First-principles data

Compound & Case & Theory & Remark & Result \\
\hline
O vacancy with added F near the amorphous SiO$_2$/amorphous InGaZnO$_4$ interface (model 2) & within non-crystalline SiO$_2$, 5.7 Å from interface no. 2 & TASK & one site in one model; one charge is only metastable; the same calculation in HSE06 missed its lab check & (+1/0) charge transition level above the VBM of amorphous InGaZnO$_4$ 3.45 eV; (+1/-1) charge transition level above the VBM of amorphous InGaZnO$_4$ 3.24 eV; (0/-1) charge transition level above the VBM of amorphous InGaZnO$_4$ 3.03 eV \\
Ga vacancy near the interface of amorphous Al$_2$O$_3$ on amorphous InGaZnO$_4$ & within non-crystalline InGaZnO$_4$, 0.4 Å from interface no. 1 & HISS & one site in one model; the defect moves or rebonds away from this site; includes a wider rearrangement of the stack; the same calculation in HSE06 missed its lab check & (+3/+1) charge transition level above the VBM of amorphous InGaZnO$_4$ 1.11 eV \\